Simulation summary

The Y(Hf)-Ti(Hf) associate in monoclinic HfO₂ (P2₁/c, No. 14) (charge 0, spin 1/2, about C1 symmetry, nucleus: Hf with 7 O at 2.00 to 2.30 Å, 2.17 Å from the atom with the most spin) was studied in PBEsol on HSE06 geometries (remark: a lower, rearranged state exists; the isotropic part lacks core polarization), where its isotropic component of the ¹⁷⁷Hf hyperfine tensor equals -13.7 MHz and its dipolar ¹⁷⁷Hf hyperfine coupling constant T (A∥ = a_iso + 2T) equals 0.82 MHz.